DFT results

crystal  symmetry  system  method  remark  result
monoclinic ZrO2  P21/c  Mg on Zr's site next to interstitial H, charge -1  DFT-r2SCAN  such values missed their lab check  ΔE_B(O 1s) w.r.t. perfect bulk (initial-state approx., 1 atom, 1.4 Å from defect center) 0.57 eV; ΔE_B(O 1s) w.r.t. perfect bulk (initial-state approx., 1 atom, 1.6 Å from defect center) -0.50 eV; ΔE_B(O 1s) w.r.t. perfect bulk (initial-state approx., 1 atom, 2.3 Å from defect center) -0.58 eV; ΔE_B(O 1s) w.r.t. perfect bulk (initial-state approx., 1 atom, 2.5 Å from defect center) -0.59 eV; ΔE_B(O 1s) w.r.t. perfect bulk (initial-state approx., 1 atom, 2.7 Å from defect center) -0.57 eV; ΔE_B(O 1s) w.r.t. perfect bulk (initial-state approx., 1 atom, 2.9 Å from defect center) -0.64 eV
amorphous In-Zn oxide (In:Zn = 1:1)  -  Zn atom (bonded to 4 O; 2.99 Å from the defect) at an O vacancy (charge +2; the missing O was bonded to 2 In and 2 Zn; nearest metals Zn at 2.1 Å, In at 2.3 Å, In at 2.5 Å, Zn at 3.0 Å and Zn at 3.1 Å)  HSE06 on r2SCAN geometries  such values missed their lab check; a learned potential made the glass  ⁶⁷Zn C_Q -13.4 MHz
adsorbed CH3I on Mo(111)  -  -  detailed balance with unit sticking on optB88-vdW//rev-vdW-DF2  the same calculation in rev-vdW-DF2 missed its lab check on binding energies  log10(k_des/s⁻¹) at 200 °C 3.4; log10(k_des/s⁻¹) at 300 °C 5.4; log10(k_des/s⁻¹) at 400 °C 6.7
HfF4(100) carrying one additional HfF4 formula unit  -  reaction Hf(acac)3* + F* → HfF(acac)3(g) at the added Hf atom (originally bonded to 6 F), A = 1.52 nm² per surface cell  RPBE//r2SCAN+rVV10  not checked against measurements; a state may be metastable; crowded by its periodic images  desorption energy (E_des) of the etch product -0.24 eV